Compound; System; Functional; Remark; Result
MnP; (100) film, about 8 Å thick, with Te for the outermost P; DFT-LDA; -; "⟨dNN⟩ 2.301 Å; thickness excluding van der Waals radii 8.846 Å; shortest interatomic distance between a substituted site and the remainder of the film 2.663 Å"
pyrite-type platinum diphosphide; neutral interstitial Li, 24-atom simulation cell, Pt-rich chemical potentials; PW91; doubtful: it includes the strain energy of another functional's geometry; defect formation energy 1.92 eV